polar orthorhombic hafnium dioxide (Pca2₁), Sc at the Hf position (Sc(Hf)), net spin 1 μB at charge 0 and 0 μB at charge -1; DD-r2SCAN (remark: the same atoms are lower as another defect; such values missed their lab check); vertical emission energy for radiative electron capture at charge state 0: 4.34 eV; vertical optical transition energy for hole ionization at q = 0: 2.53 eV
CH₂CH₂OH adsorbate on Ru(0001) with a preadsorbed Me-amd density of 3.1 nm⁻², 1.59 nm² cell, Me-amd: N,N'-dimethylacetamidinate; RPBE//rev-vdW-DF2 (remark: the same calculation in rev-vdW-DF2 missed its lab check on clean surfaces; the clean surface's cell may differ in width); change in adsorption energy relative to the clean surface (positive = weaker binding): 1.87 eV